Simulation summary

At the r2SCAN+rVV10 level, Sc dopant on the Zr site at the 180° (010) domain wall in orthorhombic Pca2_1 ZrO2 (with the tetragonal pattern reversed and the polar layers in register, which is locally Pbca, charge -1, defect at (0, 0, 0) of the non-polar parent's cell, one defect per 54 Å² of wall) shows a distance from Sc to its nearest bonded neighbour at the lowest-energy domain-wall site of 2.07 angstrom, a Sc Bader charge at the energetically favoured wall site of 2.14 e, a minimum Sc bond length in the lower-energy domain of 2.06 angstrom and a Sc Bader charge in the more stable domain of 2.13 e. According to r2SCAN+rVV10, the B_Ga–Sc_Ga defect pair at the (21-30) 180° domain wall in wurtzite GaN (an IDB* with a kink every 2½ cells, whose step moves those kinks, charge 0, defect at (0.333, 0.667, 0) and (-0.667, -0.333, 0) of the non-polar parent's cell, one defect per 87 Å² of wall) has a minimum Sc bond length in the lower-energy domain of 2.04 angstrom and a Sc Bader charge in the more stable domain of 1.90 e.